Simulation summary

Q: What does G0W0@ωB97X-D3(BJ)//ωB97X-D3(BJ) give for gaseous Nb(NMe2)2 (name: bis(dimethylamido)niobium) (remark: not checked against measurements)?
A: The binding energy of occupied level 7 (counted from the highest, with levels of like energy grouped) is 11.2 eV, the binding energy of occupied level 8 (counted from the highest, with levels of like energy grouped) is 13.1 eV, the binding energy of occupied level 9 (counted from the highest, with levels of like energy grouped) is 13.8 eV, the binding energy of occupied level 10 (counted from the highest, with levels of like energy grouped) is 15.1 eV, the binding energy of occupied level 11 (counted from the highest, with levels of like energy grouped) is 15.4 eV and the binding energy of occupied level 12 (counted from the highest, with levels of like energy grouped) is 15.9 eV.

Task: estimate the G0W0@ωB97X-D3(BJ)//ωB97X-D3(BJ) result for gaseous SiEt(NMe2) (name: (dimethylamido)(ethyl)silicon).
Answer: binding energy of occupied level 7 (counted from the highest, with levels of like energy grouped) 13.7 eV, binding energy of occupied level 8 (counted from the highest, with levels of like energy grouped) 14.1 eV, binding energy of occupied level 9 (counted from the highest, with levels of like energy grouped) 15.1 eV, binding energy of occupied level 10 (counted from the highest, with levels of like energy grouped) 15.5 eV, binding energy of occupied level 11 (counted from the highest, with levels of like energy grouped) 15.8 eV and binding energy of occupied level 12 (counted from the highest, with levels of like energy grouped) 16.8 eV

Q: What does G0W0@ωB97X-D3(BJ)//ωB97X-D3(BJ) give for gaseous CdI (name: cadmium monoiodide) (remark: not checked against measurements)?
A: The binding energy of occupied level 7 (counted from the highest, with levels of like energy grouped) is 20.5 eV.

Task: estimate the G0W0@ωB97X-D3(BJ)//ωB97X-D3(BJ) result for gaseous RuH2Cl2 (name: dichlorodihydridoruthenium) (remark: not checked against measurements).
Answer: binding energy of occupied level 7 (counted from the highest, with levels of like energy grouped) 12.4 eV, binding energy of occupied level 8 (counted from the highest, with levels of like energy grouped) 12.7 eV, binding energy of occupied level 9 (counted from the highest, with levels of like energy grouped) 13.1 eV, binding energy of occupied level 10 (counted from the highest, with levels of like energy grouped) 13.4 eV, binding energy of occupied level 11 (counted from the highest, with levels of like energy grouped) 13.9 eV and binding energy of occupied level 12 (counted from the highest, with levels of like energy grouped) 14.5 eV